[HSE06] LaMg2Zn2 (I4/mmm): electronic DOS in a window of about ±0.2 eV centered on the Fermi energy = 0.640 states/eV per atom
[optPBE-vdW] CuAsTe (P-3m1): electronic DOS in a window of about ±0.2 eV centered on the Fermi energy = 0.355 states/eV per atom
[AM05] trigonal Co₂LaSi₂Zr (No. 164): electronic DOS in a window of about ±0.2 eV centered on the Fermi energy = 0.815 states/eV per atom
[WC] LaCoSi3 (I4mm): electronic DOS in a window of about ±0.2 eV centered on the Fermi energy = 0.390 states/eV per atom
[rMS-RPBEl] tetragonal Al₃CuRh₂ (No. 123): electronic DOS in a window of about ±0.2 eV centered on the Fermi energy = 0.226 states/eV per atom
[HSE06] tetragonal Au₅V (No. 123) (remark: not the ground state; doubtful): electronic DOS in a window of about ±0.2 eV centered on the Fermi energy = 0.470 states/eV per atom
[WC] tetragonal CdIn₂MgPt₂ (No. 115), biaxial ε∥ = +2%, (001) plane: electronic DOS in a window of about ±0.2 eV centered on the Fermi energy = 0.428 states/eV per atom
[r²SCAN] tetragonal AuIn₂Ti (No. 123), under uniaxial strain of -3.6% in the [001] direction, other dimensions fixed: electronic DOS in a window of about ±0.2 eV centered on the Fermi energy = 0.502 states/eV per atom, avg. Fermi velocity vF = 4.551 10⁵ m/s, total energy per atom referenced to zero strain = 13.10 meV/atom, stress along the uniaxial loading direction (positive for tension) = -6.321 GPa